Calculated properties

When Ca in place of Ga at the 180° domain wall on (10-10) in wurtzite GaN (the zigzag inversion boundary IDB*, charge -1, one defect per 99 Å² of wall, wall moving held flat) is calculated with r²SCAN on r²SCAN+rVV10 geometries (remark: not checked against measurements; uncorrected for its images' field, which can attract the wall), the ΔE‡ of the domain-wall step through the defect, easier direction is 3.387 eV, the migration barrier for the domain-wall step through the defect, harder direction is 3.765 eV, the E_a for domain-wall motion past the defect (overall, easy direction) is 3.706 eV and the overall DW propagation barrier across the defect site (harder direction) is 3.765 eV. We ran r²SCAN on r²SCAN+rVV10 geometries on silicon substituted on the hafnium site at the 180° domain wall on (010) in ferroelectric Pca2_1 HfO₂ (with the tetragonal pattern reversed and the polar layers in register, which is locally Pbca, at +1% biaxial strain across the polar axis, charge 0, defect at (0, 0, 0) of the non-polar parent's cell, one defect per 53 Å² of wall, wall moving with oxygen crossing the cation plane) (remark: not checked against measurements; a lower path may be missing) and found that its ΔE‡ of the domain-wall step through the defect, easier direction is 0.789 eV, its migration barrier for the domain-wall step through the defect, harder direction is 1.128 eV, its E_a for domain-wall motion past the defect (overall, easy direction) is 1.556 eV and its overall DW propagation barrier across the defect site (harder direction) is 1.556 eV. We ran LDA on r²SCAN+rVV10 geometries on a vacant O site at the 180° domain wall lying in the (010) plane of the polar o-phase (Pca2₁) of HfO₂ (with the tetragonal pattern kept and the polar layers in register, charge +2, defect at (0.25, 0.75, 0.25) of the non-polar parent's cell, 3-fold O site, one defect per 106 Å² of wall, wall moving with oxygen staying in its cation tetrahedron) (remark: not checked against measurements; a lower form on the path isn't counted; no true barrier, as the top lies below an end in this method; uncorrected for its images' field, which can attract the wall) and found that its ΔE‡ of the domain-wall step through the defect, easier direction is -0.021 eV and its migration barrier for the domain-wall step through the defect, harder direction is -0.020 eV. We ran LDA on r²SCAN+rVV10 geometries on Sr_Hf–V_O complex at the 180° (010) domain wall in orthorhombic Pca2_1 HfO₂ (with the tetragonal pattern reversed and the polar layers in register, which is locally Pbca, charge 0, defect at (0, 0, 0) and (0.25, -0.25, 0.25) of the non-polar parent's cell, 3-fold O site, one defect per 53 Å² of wall, wall moving with oxygen crossing the cation plane) (remark: not checked against measurements) and found that its ΔE‡ of the domain-wall step through the defect, easier direction is 0.717 eV, its migration barrier for the domain-wall step through the defect, harder direction is 0.907 eV, its E_a for domain-wall motion past the defect (overall, easy direction) is 0.956 eV, its overall DW propagation barrier across the defect site (harder direction) is 1.063 eV and its pristine-wall migration barrier for the same area of wall is 0.840 eV. We ran HSE06 on r²SCAN+rVV10 geometries on Y in place of Al at the 180° domain wall on (21-30) in wurtzite AlN (an IDB* with a kink every 2½ cells, whose step moves those kinks, at -2% biaxial strain across the polar axis, charge 0, one defect per 81 Å² of wall) (remark: not checked against measurements) and found that its ΔE‡ of the domain-wall step through the defect, easier direction is 0.991 eV, its migration barrier for the domain-wall step through the defect, harder direction is 1.038 eV, its E_a for domain-wall motion past the defect (overall, easy direction) is 1.442 eV, its overall DW propagation barrier across the defect site (harder direction) is 1.478 eV and its pristine-wall migration barrier for the same area of wall is 1.235 eV. When a proton bound to O at the 180° domain wall on (110) in polar orthorhombic (Pca21) HfO2 (with the tetragonal pattern reversed and the polar layers in register, charge +1, defect at (0.25, 0.75, 0.25) of the non-polar parent's cell, 3-fold O site, one defect per 73 Å² of wall, wall moving with oxygen crossing the cation plane) is calculated with HSE06 on r²SCAN+rVV10 geometries (remark: not checked against measurements; depends on the cell's width; a lower path may be missing; uncorrected for its images' field, which can attract the wall), the ΔE‡ of the domain-wall step through the defect, easier direction is 0.244 eV, the migration barrier for the domain-wall step through the defect, harder direction is 0.365 eV, the E_a for domain-wall motion past the defect (overall, easy direction) is 0.471 eV and the overall DW propagation barrier across the defect site (harder direction) is 0.472 eV. When Sr in place of Pb at the 180° domain wall on (100) in tetragonal PbTiO3 (with a and b clamped to SrTiO3, charge 0, defect at (0, 0, 0) of the non-polar parent's cell, one defect per 65 Å² of wall, wall moving held flat) is calculated with r²SCAN on r²SCAN+rVV10 geometries (remark: not checked against measurements), the ΔE‡ of the domain-wall step through the defect, easier direction is 0.261 eV, the migration barrier for the domain-wall step through the defect, harder direction is 0.381 eV, the E_a for domain-wall motion past the defect (overall, easy direction) is 0.457 eV, the overall DW propagation barrier across the defect site (harder direction) is 0.462 eV and the pristine-wall migration barrier for the same area of wall is 0.331 eV. We ran PBEsol on r²SCAN+rVV10 geometries on Y_Hf–V_O complex at the 180° (010) domain wall in orthorhombic Pca2_1 Hf₀.₅Zr₀.₅O₂ (with the tetragonal pattern reversed and the polar layers in register, which is locally Pbca, cations ordered in planes that alternate along c, charge +1, defect at (0, 0, 0) and (0.25, -0.25, 0.25) of the non-polar parent's cell, 3-fold O site, one defect per 53 Å² of wall, wall moving with oxygen crossing the cation plane) (remark: not checked against measurements; uncorrected for its images' field, which can attract the wall) and found that its ΔE‡ of the domain-wall step through the defect, easier direction is 0.876 eV, its migration barrier for the domain-wall step through the defect, harder direction is 0.984 eV, its E_a for domain-wall motion past the defect (overall, easy direction) is 0.951 eV and its overall DW propagation barrier across the defect site (harder direction) is 0.984 eV. When a vacancy of O at the 180° domain wall on (10-10) in wurtzite ZnO (the zigzag inversion boundary IDB*, charge 0, one defect per 101 Å² of wall, wall moving held flat) is calculated with PBEsol on r²SCAN+rVV10 geometries (remark: not checked against measurements), the ΔE‡ of the domain-wall step through the defect, easier direction is 1.385 eV, the migration barrier for the domain-wall step through the defect, harder direction is 1.410 eV, the E_a for domain-wall motion past the defect (overall, easy direction) is 1.547 eV, the overall DW propagation barrier across the defect site (harder direction) is 1.548 eV and the pristine-wall migration barrier for the same area of wall is 1.460 eV. When Y_Hf–V_O complex at the 180° (010) domain wall in orthorhombic Pca2_1 HfO₂ (with the tetragonal pattern reversed and the polar layers in register, which is locally Pbca, charge +1, defect at (0, 0, 0) and (0.25, -0.25, -0.25) of the non-polar parent's cell, 3-fold O site, one defect per 53 Å² of wall, wall moving with oxygen crossing the cation plane) is calculated with r²SCAN+rVV10 (remark: not checked against measurements; the defect partly reverses its neighbours; the defect changes its form as the wall passes; a layer can be half reversed, so the wall's places are only nominal; a lower path may be missing; uncorrected for its images' field, which can attract the wall), the ΔE‡ of the domain-wall step through the defect, easier direction is 1.065 eV, the migration barrier for the domain-wall step through the defect, harder direction is 1.290 eV, the E_a for domain-wall motion past the defect (overall, easy direction) is 1.329 eV and the overall DW propagation barrier across the defect site (harder direction) is 1.434 eV. We ran r²SCAN on r²SCAN+rVV10 geometries on Zr in place of Hf at the head-to-tail 90° domain wall on (011) in polar orthorhombic (Pca21) HfO2 (a twin that exchanges b and c, by the operation (a,c,b), charge 0, defect at (0.5, 0.5, 0) of the non-polar parent's cell, one defect per 74 Å² of wall, wall moving with oxygen staying in its cation tetrahedron) (remark: not checked against measurements) and found that its ΔE‡ of the domain-wall step through the defect, easier direction is 0.040 eV, its migration barrier for the domain-wall step through the defect, harder direction is 0.086 eV, its E_a for domain-wall motion past the defect (overall, easy direction) is 0.114 eV, its overall DW propagation barrier across the defect site (harder direction) is 0.114 eV and its pristine-wall migration barrier for the same area of wall is 0.064 eV. When aluminum substituted on the hafnium site at the 180° domain wall on (010) in ferroelectric Pca2_1 HfO₂ (with the tetragonal pattern reversed and the polar layers in register, which is locally Pbca, at +1% biaxial strain across the polar axis, charge -1, defect at (0, 0, 0) of the non-polar parent's cell, one defect per 53 Å² of wall, wall moving with oxygen crossing the cation plane) is calculated with r²SCAN on r²SCAN+rVV10 geometries (remark: not checked against measurements; uncorrected for its images' field, which can attract the wall), the ΔE‡ of the domain-wall step through the defect, easier direction is 0.657 eV, the migration barrier for the domain-wall step through the defect, harder direction is 0.952 eV, the E_a for domain-wall motion past the defect (overall, easy direction) is 1.239 eV and the overall DW propagation barrier across the defect site (harder direction) is 1.240 eV. We ran r²SCAN+rVV10 on tungsten on the niobium sublattice at the 180-degree (11-20) domain wall in R3c-phase LiNbO₃ (the Y wall, charge +1, defect at (0.5, 0.5, 0.5) of the non-polar parent's rhombohedral cell, one defect per 82 Å² of wall) (remark: not checked against measurements; uncorrected for its images' field, which can attract the wall) and found that its ΔE‡ of the domain-wall step through the defect, easier direction is 0.207 eV, its migration barrier for the domain-wall step through the defect, harder direction is 0.207 eV, its E_a for domain-wall motion past the defect (overall, easy direction) is 0.286 eV and its overall DW propagation barrier across the defect site (harder direction) is 0.286 eV. When W in place of Hf at the 180° domain wall on (010) in polar orthorhombic (Pca21) HfO2 (with the tetragonal pattern kept and the polar layers in register, charge +2, defect at (0, 0, 0) of the non-polar parent's cell, one defect per 53 Å² of wall, wall moving with oxygen staying in its cation tetrahedron) is calculated with r²SCAN on r²SCAN+rVV10 geometries (remark: not checked against measurements; uncorrected for its images' field, which can attract the wall), the ΔE‡ of the domain-wall step through the defect, easier direction is 0.440 eV, the migration barrier for the domain-wall step through the defect, harder direction is 0.729 eV, the E_a for domain-wall motion past the defect (overall, easy direction) is 0.939 eV and the overall DW propagation barrier across the defect site (harder direction) is 0.940 eV. When Hf in place of Nb at the 180° domain wall on (11-20) in R3c LiNbO3 (the Y wall, charge -1, defect at (0.5, 0.5, 0.5) of the non-polar parent's rhombohedral cell, one defect per 82 Å² of wall) is calculated with r²SCAN+rVV10 (remark: not checked against measurements; uncorrected for its images' field, which can attract the wall), the ΔE‡ of the domain-wall step through the defect, easier direction is 0.126 eV, the migration barrier for the domain-wall step through the defect, harder direction is 0.127 eV, the E_a for domain-wall motion past the defect (overall, easy direction) is 0.329 eV and the overall DW propagation barrier across the defect site (harder direction) is 0.330 eV. We ran LDA on r²SCAN+rVV10 geometries on substitutional N_O at the 180° domain boundary on (100) in tetragonal BaTiO₃ (with a and b clamped to SrTiO3, charge -1, defect at (0.5, 0.5, 0) of the non-polar parent's cell, one defect per 65 Å² of wall, wall moving held flat) (remark: not checked against measurements; uncorrected for its images' field, which can attract the wall; may not be converged with the cell's length) and found that its ΔE‡ of the domain-wall step through the defect, easier direction is 0.299 eV, its migration barrier for the domain-wall step through the defect, harder direction is 0.300 eV, its E_a for domain-wall motion past the defect (overall, easy direction) is 0.361 eV and its overall DW propagation barrier across the defect site (harder direction) is 0.362 eV. When a vacancy of O at the 180° domain wall on (11-20) in R3c LiNbO3 (the Y wall, charge +2, defect at (0.25, 0.625, 0.875) of the non-polar parent's rhombohedral cell, one defect per 82 Å² of wall) is calculated with r²SCAN on r²SCAN+rVV10 geometries (remark: not checked against measurements; uncorrected for its images' field, which can attract the wall), the ΔE‡ of the domain-wall step through the defect, easier direction is 0.184 eV, the migration barrier for the domain-wall step through the defect, harder direction is 0.224 eV, the E_a for domain-wall motion past the defect (overall, easy direction) is 0.283 eV and the overall DW propagation barrier across the defect site (harder direction) is 0.309 eV. We ran r²SCAN on r²SCAN+rVV10 geometries on Mg in place of Al at the 180° domain wall on (21-30) in wurtzite AlN (an IDB* with a kink every 2½ cells, whose step moves those kinks, charge -1, one defect per 123 Å² of wall) (remark: not checked against measurements; uncorrected for its images' field, which can attract the wall) and found that its ΔE‡ of the domain-wall step through the defect, easier direction is 1.219 eV, its migration barrier for the domain-wall step through the defect, harder direction is 1.227 eV, its E_a for domain-wall motion past the defect (overall, easy direction) is 1.583 eV and its overall DW propagation barrier across the defect site (harder direction) is 1.616 eV. We ran HSE06 on r²SCAN+rVV10 geometries on Al in place of Zn at the 180° domain wall on (21-30) in wurtzite ZnO (an IDB* with a kink every 2½ cells, whose step moves those kinks, charge +1, one defect per 89 Å² of wall) (remark: not checked against measurements; uncorrected for its images' field, which can attract the wall) and found that its ΔE‡ of the domain-wall step through the defect, easier direction is 0.652 eV, its migration barrier for the domain-wall step through the defect, harder direction is 0.654 eV, its E_a for domain-wall motion past the defect (overall, easy direction) is 0.652 eV and its overall DW propagation barrier across the defect site (harder direction) is 0.721 eV. We ran r²SCAN on r²SCAN+rVV10 geometries on tungsten substituted on the zirconium site at the 180° domain wall on (010) in ferroelectric Pca2_1 ZrO₂ (with the tetragonal pattern reversed and the polar layers in register, which is locally Pbca, charge +2, defect at (0, 0, 0) of the non-polar parent's cell, one defect per 54 Å² of wall, wall moving with oxygen crossing the cation plane) (remark: not checked against measurements; uncorrected for its images' field, which can attract the wall) and found that its ΔE‡ of the domain-wall step through the defect, easier direction is 0.814 eV, its migration barrier for the domain-wall step through the defect, harder direction is 0.864 eV, its E_a for domain-wall motion past the defect (overall, easy direction) is 0.976 eV and its overall DW propagation barrier across the defect site (harder direction) is 0.977 eV. When a N-site vacancy defect within a 180° ferroelectric domain wall lying in the (21-30) plane of wurtzite AlN (an IDB* with a kink every 2½ cells, whose step moves those kinks, at -2% biaxial strain across the polar axis, charge +1, one defect per 81 Å² of wall) is calculated with PBEsol on r²SCAN+rVV10 geometries (remark: not checked against measurements; uncorrected for its images' field, which can attract the wall), the ΔE‡ of the domain-wall step through the defect, easier direction is 0.681 eV, the migration barrier for the domain-wall step through the defect, harder direction is 0.686 eV, the E_a for domain-wall motion past the defect (overall, easy direction) is 1.430 eV and the overall DW propagation barrier across the defect site (harder direction) is 1.451 eV. We ran r²SCAN on r²SCAN+rVV10 geometries on As in place of N at the 180° domain wall on (21-30) in wurtzite AlN (an IDB* with a kink every 2½ cells, whose step moves those kinks, charge 0, one defect per 82 Å² of wall) (remark: not checked against measurements) and found that its ΔE‡ of the domain-wall step through the defect, easier direction is 0.807 eV, its migration barrier for the domain-wall step through the defect, harder direction is 0.826 eV, its E_a for domain-wall motion past the defect (overall, easy direction) is 1.255 eV, its overall DW propagation barrier across the defect site (harder direction) is 1.303 eV and its pristine-wall migration barrier for the same area of wall is 1.027 eV. We ran LDA on r²SCAN+rVV10 geometries on Zr substituting for Al at the 180° domain wall on (10-10) in wurtzite AlN (the zigzag inversion boundary IDB*, charge +1, one defect per 93 Å² of wall, wall moving held flat) (remark: not checked against measurements; uncorrected for its images' field, which can attract the wall) and found that its ΔE‡ of the domain-wall step through the defect, easier direction is 2.699 eV, its migration barrier for the domain-wall step through the defect, harder direction is 2.707 eV, its E_a for domain-wall motion past the defect (overall, easy direction) is 3.043 eV and its overall DW propagation barrier across the defect site (harder direction) is 3.070 eV. When paired Sc_Ga and V_N at the 180° DW on (21-30) in wz-GaN (an IDB* with a kink every 2½ cells, whose step moves those kinks, charge +1, defect at (0.333, 0.667, 0) and (0.333, 0.667, -0.5) of the non-polar parent's cell, one defect per 87 Å² of wall) is calculated with LDA on r²SCAN+rVV10 geometries (remark: not checked against measurements; uncorrected for its images' field, which can attract the wall), the ΔE‡ of the domain-wall step through the defect, easier direction is 0.541 eV, the migration barrier for the domain-wall step through the defect, harder direction is 0.551 eV, the E_a for domain-wall motion past the defect (overall, easy direction) is 1.578 eV and the overall DW propagation barrier across the defect site (harder direction) is 1.634 eV.